| compound | space group | system | method | remark | result |
|---|---|---|---|---|---|
| amorphous mixed oxide of indium, gallium and zinc in the atomic proportions 1:2:1 | - | O atom (neighbours Zn at 1.92 Å (which has 4 O), Ga at 1.95 Å (5 O), In at 2.19 Å (5 O), In at 2.22 Å (6 O)), quenched structure 3, no defects | HSE06 ΔSCF on r2SCAN geometries | not checked against measurements; a learned potential made the glass | ΔBE(O 1s) relative to the O mean in the defect-free film -0.37 eV |
| low-density amorphous InGaZnO₄ (4.75 g/cm³) | - | O atom (neighbours Zn at 2.08 Å (which has 4 O), In at 2.08 Å (5 O), In at 2.12 Å (4 O), Ga at 2.12 Å (5 O)), quenched structure 6, no defects | HSE06 ΔSCF on r2SCAN geometries | not checked against measurements; a learned potential made the glass | ΔBE(O 1s) relative to the O mean in the defect-free film 0.06 eV |
| amorphous SiO₂ bearing 4.1 OH groups per square nanometer | - | O atom (in a molecule with no bond to the surface; bonded to H and C; donating an H bond to O) of intact adsorbed tBuCOOH, surface coverage 0.69 nm⁻² | r2SCAN ΔSCF on r2SCAN+rVV10 geometries | not checked against measurements; one small patch, and a learned potential made the glass; the surface is metastable, as it has a lower form | core-level O 1s binding-energy shift (relative to O bonded to H and C in gaseous tBuCOOH) -0.36 eV; initial-state part of the O 1s shift (relative to O bonded to H and C in gaseous tBuCOOH) 0.61 eV; final-state (screening) part of the O 1s shift (relative to O bonded to H and C in gaseous tBuCOOH) -0.97 eV |
| clean RuAl(110) | - | O atom (bonded to C, and to Ru of the surface; one of 3 alike) of intact adsorbed dicobalt hexacarbonyl tert-butylacetylene, surface coverage 1.00 nm⁻² | RPBE ΔSCF on r2SCAN+rVV10 geometries | not checked against measurements; at best metastable, as a reacted form is lower | core-level O 1s binding-energy shift (relative to O bonded to C in gaseous CCTBA, after adding the adsorbate-free surface's work function) -3.93 eV |
| a-In-Ga-O (cation ratio In:Ga = 3:1) | - | O atom (neighbours Ga at 1.88 Å (which has 4 O), Ga at 1.91 Å (4 O), In at 2.19 Å (5 O), In at 2.55 Å (6 O); 2.25 Å from the defect) at an O vacancy (charge +2; the missing O was bonded to 4 In and 1 Ga; nearest metals Ga at 2.2 Å, In at 2.2 Å, In at 2.4 Å, In at 2.5 Å and In at 2.6 Å) | LAK ΔSCF on r2SCAN geometries | not checked against measurements; a learned potential made the glass; includes a lasting rearrangement of the glass; without the cell's charged background, about 0.2 eV higher per unit of positive charge | ΔBE(O 1s) relative to the O mean in the defect-free film 1.13 eV |
| amorphous mixed oxide of indium, gallium and zinc in the atomic proportions 3:1:2 | - | O atom (of a hydroxyl; neighbours In at 2.14 Å (which has 6 O), In at 2.31 Å (6 O), In at 2.46 Å (6 O); H at 0.977 Å; 0.98 Å from the defect) at interstitial H (charge +1; as a hydroxyl; nearest metals In at 2.6 Å, In at 2.7 Å, In at 2.8 Å, Ga at 2.8 Å and In at 2.9 Å) | HSE06 ΔSCF on r2SCAN geometries | a learned potential made the glass; without the cell's charged background, about 0.2 eV higher per unit of positive charge | ΔBE(O 1s) relative to the O mean in the defect-free film 1.39 eV |
| HfO2/nitrided SiO2 on Si(001) | - | O atom (bonded to 2 Si at 1.61 to 1.64 Å with an angle of 129°; 3.1 Å into the amorphous SiO2 from the Si/SiO2 interface at the channel's lower face) in a stack | HSE06 ΔSCF | atoms' shifts narrowly missed their lab check; one small model of the interface | O 1s CLS (ref. mean BE inside a-SiO₂ on the upper channel surface) 0.16 eV |
| amorphous ZrO2 between TiN(001) electrodes with 5.2 more O per nm² | - | O atom (bonded to 3 Zr at 2.08 to 2.22 Å; 4.0 Å into the amorphous ZrO2 from the electrode's outer plane) in a stack | PBEsol ΔSCF on r2SCAN geometries | atoms' shifts narrowly missed their lab check; one small model of the interface; the shift's zero is unsure by a few tenths of an eV | O 1s core-electron binding energy shift (ΔCEBE), zeroed at the mean for amorphous ZrO₂ lying 3 to 5.5 Å from the metal -0.26 eV; initial-state term of ΔEB(O 1s) relative to the mean EB at 3–5.5 Å from the metal in the a-ZrO₂ -0.12 eV; final-state part of the O 1s CLS (vs. a-ZrO₂ mean, 3–5.5 Å from the metal) -0.14 eV |
| alpha-Al2O3 | R-3c | Zr on Al's site, charge +1, atom: O with 3 Al at 1.85 to 2.01 Å and 1 Zr at 1.98 Å, 2.0 Å from the defect | PBEsol ΔSCF on r2SCAN geometries | such values missed their lab check | O 1s XPS chemical shift relative to the defect-free host 0.62 eV |
| amorphous HfO₂ on an amorphous Al₂O₃ substrate | - | O atom (bonded to 3 Al at 1.74 to 1.85 Å; 2.4 Å from the defect's centre; 3.0 Å into the amorphous Al2O3 from the interface) at an O vacancy (charge 0; 1.9 Å into the amorphous Al2O3 from the interface) in a stack | PBEsol ΔSCF on HSE06 geometries | atoms' shifts narrowly missed their lab check; one small model of the interface | change in the same atom's O 1s binding energy on introducing the defect 0.23 eV; initial-state term of ΔEB(O 1s) relative to the same atom in the defect-free model 0.53 eV; final-state contribution to the O 1s core-level shift relative to the same atom without the defect -0.30 eV |
| Si0.5Ge0.5(100), with OH on each dimer's Si and H on its Ge, on alternate sides of the row | - | O atom (in Cl2HMoO2; bonded to Mo; accepting an H bond from O) of reacted MoO2Cl2 (split into Cl2MoO (on Ge and H) and O (on Ge and Si)), coverage 0.82 per nm² | PBEsol ΔSCF on r2SCAN+rVV10 geometries | not checked against measurements; one random arrangement of the alloy; other products may be lower; less sure, as electrons probably drifted into a level that the hole pulls down | O 1s binding energy minus that of O bonded to Mo in gaseous MoO₂Cl₂ -2.76 eV |
| amorphous mixed oxide of indium, gallium and zinc in the atomic proportions 5:1:3 | - | O atom (neighbours Zn at 1.92 Å (which has 5 O), Zn at 2.04 Å (4 O), In at 2.17 Å (5 O), In at 2.18 Å (6 O); 2.52 Å from the defect) at interstitial H (charge -1; as H on metal; nearest metals In at 1.9 Å, In at 2.1 Å, Ga at 2.2 Å, Zn at 3.0 Å and Zn at 3.1 Å) | r2SCAN ΔSCF | not checked against measurements; a learned potential made the glass; usually not the lowest form at this charge; without the cell's charged background, about 0.2 eV higher per unit of positive charge | ΔBE(O 1s) relative to the O mean in the defect-free film -0.09 eV |